1. Cs3KAg4Ti2Te8 (space group Amm2): DFT-r2SCAN K–neighbour distance averaged over the 18 closest atoms 4.223 Å
2. ordered Hf0.75Zr0.25Se2 (space group No. 10), neutral vacancy on the selenium sublattice (site 4 of 4), 24-atom host supercell: vdW-DF-C09 (remark: doubtful: the moment doesn't fit the electron count, so bands are partly filled on this k-mesh) theoretical ε(lowest unoccupied) − ε(highest occupied) 0.000 eV
3. Si3Ge2Sn (space group No. 44): DFT-PBEsol bulk modulus B_0 73 GPa
4. PbMgSe2 (space group No. 166): DFT-PBE average volume per atom 25 A^3/atom
5. Cd2SeTe (space group P3m1), (11-20) surface, 4.4 Å film: HSE06@PBE theoretical E_gap 2.9 eV
6. Fe4Co (space group No. 12), (100)-oriented surface, film thickness 3.5 Å: DFT (LDA) (remark: doubtful) workfunction 4.7 eV
7. Si3Ge (space group P-4m2): DFT-PBE average volume per atom 21 A^3/atom
8. ordered Rb0.5K0.5Br0.5I0.5 (space group No. 123), (110)-oriented surface, film thickness 14.1 Å: SCAN theoretical E_gap 4.6 eV
9. gallium mononitride, (110) thin film, ~10 Å thick, outermost Ga replaced by Sc: DFT-PBE IP 2.7 eV
10. wurtzite Si0.5Ge0.5, (10-10)-oriented surface, H-terminated 16.9 Å slab: SCAN (remark: doubtful: it includes the strain energy of another functional's geometry) surface energy γ relative to the bulk crystal and gas-phase H2 0.225 J/m^2
11. barium dihydride (space group No. 62), (100)-oriented surface, film thickness 6.6 Å: DFT-PBEsol E_surf 0.4 J/m^2
12. KNi2Se2 (space group No. 139), (100)-oriented surface, film thickness 7.7 Å: DFT (LDA) workfunction 4.1 eV
13. ordered In0.5Ga0.5As (space group No. 156): r2SCAN+rVV10 theoretical widest DOS gap near the Fermi level E_F 0.223 eV, theoretical ε(lowest unoccupied) − ε(highest occupied) 0.223 eV [experimental value: In0.5Ga0.5As (alloy): band gap 0.8 eV (polycrystal, 100 K, direct, n = 5e16 to 2.5e18 cm-3, photoconductivity)]
14. CoNiSi4 (space group P4/nmm), (100) surface, 5.7 Å film: DFT-PBE electronic density of states near the Fermi level (within about 0.2 eV) 0.511 states/eV per atom
15. HfSnO4 (space group Cmmm), (010) surface, 6.9 Å film: DFT-PBEsol (remark: doubtful: it includes the strain energy of another functional's geometry) E_surf 1.1 J/m^2
16. Sc2In (space group No. 194), (11-20)-oriented surface, film thickness 10.0 Å: DFT-PBEsol electronic density of states near the Fermi level (within about 0.2 eV) 1.308 states/eV per atom
17. ordered Hf1.5Zr0.5MoN3 (space group No. 146): SevenNet-0 (machine-learned potential) G_H 95.40 GPa, Hill-averaged Young's modulus 253.5 GPa, c11 342.4 GPa, c12 146.7 GPa, c13 184.2 GPa, c33 592.1 GPa
18. YSc4N5 (space group No. 12), (100)-oriented surface, film thickness 18.8 Å: DFT (LDA) IP 3.8 eV
19. BaCP2 (space group No. 166), (10-10)-oriented surface, film thickness 9.0 Å: DFT-PBE IP 4.2 eV
20. Mn2ZrSnO6 (space group R3): DFT-PBEsol (remark: not the ground state) electron band mass 0.38 mₑ
21. metallic silver (space group No. 225), substitutional gold, 1 out of 27: DFT-PBE cell length a 4.145 Å, mean distance between the dopant and its 12 nearest neighbours 2.933 Å, volumetric strain based on volume per atom -0.033 %
22. ordered GeSb2Se0.5Te3.5 (space group No. 8), ultrathin sheet, 1-layer: r2SCAN+rVV10 (remark: doubtful) IP 5.2 eV
23. wurtzite ZnS (space group P63mc), (10-10) surface, 6.6 Å film: PBE+D3 (remark: doubtful: it includes the strain energy of another functional's geometry) E_surf 0.6 J/m^2
24. ordered Ga0.8Al0.2P0.2As0.8 (space group No. 8), (010)-oriented surface, film thickness 7.9 Å: HSE06@PBE IP 5.5 eV